First-principles data

According to r2SCAN, orthorhombic GdGa [No. 63] has a net magnetic moment μ of 3.83 μ_B/atom.

According to r2SCAN, rhombohedral Sc2Ti2N3 [No. 166] (spin-orbit: if heavy) has a r2SCAN logarithmically averaged phonon energy ħω_log, with the spin-orbit coupling correction if any of 34.1 meV, an intrinsic London penetration depth from r²SCAN, with any correction for spin-orbit coupling of 85 nm, a coherence length ξ of the defect-free superconductor from r2SCAN, with any correction for spin-orbit interaction of 1549 nm and a λ × mean-squared phonon energy from r2SCAN (SOC correction included, if any) of 578 meV².

At the r2SCAN level, tetragonal LaMnSbO [No. 129] shows an E_form of -2.02 eV atom⁻¹.

At the r2SCAN level, tetragonal Ni5SbTe2 [No. 139] shows an electrical resistivity of a square nanowire 8 nm wide at 300 K (r2SCAN) of 26.7 μΩ cm.

According to HSE06, TeSe3O [P1] has a calculated band gap of 1.85 eV.

According to a photodiode's simulation (drift-diffusion, with HSE06's gap and carriers and r²SCAN+rVV10's spectrum), orthorhombic ZrGeTe4 [No. 36] (wavelength: 940, thickness: 600, diameter: 5, bias: 1.2, gap: HSE06, bands: hse06) has a photodetector bandwidth of 23.62 GHz, a quantum efficiency at a wavelength of 940 nm of 99 %, a bandwidth-efficiency product of 23.3085 GHz and a J_sat of 4531.4 A/cm².

According to r²SCAN+U, rhombohedral NaNi2IO6 [No. 148] has a shear modulus G of 34 GPa and a modulus of elasticity of 87 GPa.

At the r²SCAN+rVV10 level, the (111) surface of InTe [Fm-3m] shows a surface energy σ of 0.40 J m-2.

At the r2SCAN level, trigonal GaTiO3 [No. 147] shows a bulk modulus K of 125 GPa.

According to r2SCAN, orthorhombic Gd7Ir2Se2 [No. 44] has a bulk modulus K of 66 GPa.

At the r²SCAN+U level, monoclinic ZnNbO3F [No. 11] shows a ρ_calc of 5.09 g cm⁻³ and an energy relative to competing phases of 32 meV/atom.

At the TASK level, trigonal CaZn2N2 [No. 164] shows a calculated direct–fundamental bandgap difference (TASK) of 0.00 eV.

According to r2SCAN, Ba4BiS2 [Cmcm] has a cell volume per atom of 39.6 Å^3/atom.

At the r²SCAN+U level, CaCo2O4 [Pmmn] shows a cell volume per atom of 10.7 Å^3/atom.

At the r2SCAN level, Li2CuIn [F-43m] shows an rms Fermi velocity of 10.74 10⁵ m/s.

At the HSE06 level, Sr2SF2 [P-3m1] (temperature: 300) shows a BTE-calculated κ_latt in the direction of easiest heat flow at 300 K (DFT-HSE06) of 4.92 W m⁻¹ K⁻¹, an average lattice thermal conductivity without isotope scattering at 300 K from the Boltzmann transport equation using HSE06 of 4.46 W m⁻¹ K⁻¹, a proportion of heat-carrying phonon scattering due to 4-phonon interactions at 300 K (Peierls-Boltzmann equation, HSE06 hybrid functional) of 8.3 %, a MFP below which phonons contribute 50% of κ_lat at 300 K (HSE06, BTE) of 19.7 nm, a lattice thermal conductivity along the a axis at 300 K from the Boltzmann transport equation with HSE06 of 4.21 W m⁻¹ K⁻¹ and a lattice thermal conductivity κb at 300 K from HSE06 BTE calculations of 4.21 W m⁻¹ K⁻¹.